DFT results

initially bare m-HfO2(-111) after substitution of 3.1 O/nm² by 2 Cl per O removed, removal of one surface atom as HfCl4(g), 1.31 nm² surface cell; HSE06//r²SCAN+rVV10 (remark: not checked against measurements; an upper bound); ΔE_rem (minimum over sites found, any ligands supplied by the surface): 4.30 eV